Simulation summary

r2SCAN+D3(BJ) gives MgVF₆ (C2/m, monoclinic) a magnetization M of 0.12 μB per atom. PBEsol predicts that Tl2CuMnCl6 (C2/m) (spins up-up-down) has a magnetization M of 0.13 μB per atom.